r²SCAN predicts that HfCrSn2 [I4/mmm] has a mean atomic volume of 21 Å³/atom.
r²SCAN gives orthorhombic SrCaSc₂O₅ [No. 19] a mean atomic volume of 14 Å³/atom.
r²SCAN gives cubic Mn₃Fe₂SiC [No. 227] a mean atomic volume of 11 Å³/atom.
r2SCAN+rVV10 gives ScCrTaO7 [P1] a mean atomic volume of 13 Å³/atom.
r²SCAN predicts that monoclinic Y₅C [No. 12] has a mean atomic volume of 29 Å³/atom.
r2SCAN+rVV10 gives monoclinic Mg₃Rh₂Sb₄ [No. 9] a mean atomic volume of 22 Å³/atom.
r²SCAN gives cubic MoBe₃ [No. 221] a mean atomic volume of 10 Å³/atom.
r²SCAN predicts that orthorhombic Nb₄V₂Si₅ [No. 72] has a mean atomic volume of 15 Å³/atom.